Simulation summary

At the HSE06 with spin-orbit coupling where it matters, at 300 K level, AsFNb2O6 (#74) shows a density-of-states mass of the electrons in HSE06 of 0.73 mₑ.